{"compound": "Hf2IrSi2", "space_group": "No. 71", "method": "TM", "density of states within about 0.2 eV of the Fermi level [states/eV per atom]": 0.527}
{"compound": "U2Ni2Sn", "space_group": "P4/mbm", "system": "(100) surface, 6.7 Å film", "method": "HSE06", "density of states within about 0.2 eV of the Fermi level [states/eV per atom]": 0.315, "spin polarisation near the Fermi level [%]": 14.59, "largest spin moment on one atom [μB]": 1.545}
{"compound": "CaNbO3", "space_group": "Pnma", "system": "(001) surface, 10.9 Å film", "method": "r2SCAN+D3(BJ)", "density of states within about 0.2 eV of the Fermi level [states/eV per atom]": 0.349}
{"compound": "YCu2As2", "space_group": "P-3m1", "method": "HSE06", "density of states within about 0.2 eV of the Fermi level [states/eV per atom]": 0.358}
{"compound": "SnSb3Te6", "space_group": "No. 8", "system": "isolated sheet, layer number N = 1", "method": "SOGGA", "density of states within about 0.2 eV of the Fermi level [states/eV per atom]": 0.388}
{"compound": "CoPd", "space_group": "No. 187", "system": "(11-20) face, 5.3 Å thick layer", "method": "HSE12s", "remark": "doubtful: the cells may be in different spin or electronic states, so their differences needn't come from the stated change", "density of states within about 0.2 eV of the Fermi level [states/eV per atom]": 0.163, "spin polarisation near the Fermi level [%]": -12.72}
{"compound": "MgCoAs", "space_group": "No. 62", "system": "(010) face, 9.8 Å thick layer", "method": "r2SCAN", "density of states within about 0.2 eV of the Fermi level [states/eV per atom]": 0.613}
{"compound": "L21 ErAu2In", "method": "PBEsol", "density of states within about 0.2 eV of the Fermi level [states/eV per atom]": 2.188, "mean Fermi velocity [10⁵ m/s]": 2.049, "spin polarisation near the Fermi level [%]": -78.87, "largest spin moment on one atom [μB]": 2.539}